Simulation summary

PET-OMat-S (machine-learned potential) run on Hf₃TiNi₆ (Amm2, no. 38) (remark: without LO-TO splitting) finished: ω_max(Γ) = 239 cm-1
MACE-MPA-0 (machine-learned potential) run on ScCr₅ (C2/m, no. 12) (remark: without LO-TO splitting) finished: ω_max(Γ) = 253 cm-1
rev-vdW-DF2 run on IrSeF (P3m1, no. 156) (remark: without LO-TO splitting) finished: ω_max(Γ) = 318 cm-1
DFT-HSE06 run on V₆WFe (Amm2, no. 38) (remark: without LO-TO splitting) finished: ω_max(Γ) = 331 cm-1
DFT-PBEsol run on Na3NbS2Se2 (Cmm2) (remark: without LO-TO splitting) finished: ω_max(Γ) = 440 cm-1
DFT (LDA) run on Sr2IrGe (R3m) (remark: without LO-TO splitting) finished: ω_max(Γ) = 238 cm-1
PET-OMat-S (machine-learned potential) run on La2PtAuGa4Al8 (I4/mmm) (remark: without LO-TO splitting) finished: ω_max(Γ) = 339 cm-1
DFT-PBEsol run on Zn₄Ag₄Bi₃Sb (I4mm, no. 107) (remark: without LO-TO splitting) finished: ω_max(Γ) = 156 cm-1